Computed values

Calculations on Si on Y's site in cubic Y2O3 (space group Ia-3) (charge +2, spin 1/2, on the Y site with 6 O at a mean 2.28 Å, about C1 symmetry, nucleus: Y with 6 O at 2.19 to 2.43 Å, 2.31 Å from the atom with the most spin) with DD-PBE0 on HSE06 geometries (remark: the isotropic part lacks core polarization) yield an isotropic ⁸⁹Y hyperfine coupling a of 5.35 MHz and an axial ⁸⁹Y hyperfine coupling b (A∥ = a + 2b) of 0.20 MHz.